Q: What does LAK on r2SCAN geometries give for an O atom (bonded to 2 In, 1 Ga and 1 Zn; 3.28 Å from the defect) at an O vacancy (charge +2; the missing O was bonded to 2 In and 1 Ga; nearest metals In at 1.9 Å, In at 2.5 Å, Ga at 2.7 Å, Ga at 3.4 Å and In at 3.8 Å) in low-density amorphous InGaZnO₄ (4.75 g/cm³) (remark: such values missed their lab check; a learned potential made the glass)?
A: The ¹⁷O QCC (C_Q) is 1.53 MHz.